At the r2SCAN+rVV10 level, the reaction O-Ru(EtCp)* + O3 → O-Ru(EtCpO3)* (oxidant's insertion; following O-H* + Ru(EtCp)(dmpd) → O-Ru(EtCp)* + Hdmpd; the grafted Ru is bonded to one O and one OH of the surface; dmpd = 2,4-dimethylpentadienyl) on α-cristobalite SiO2(101) with 4.9 single silanols per nm² (1.63 nm² cell) (remark: its electronic state is in doubt) shows a zero-point correction to the transition-state energy (relative to the separated reactants) of 0.03 eV.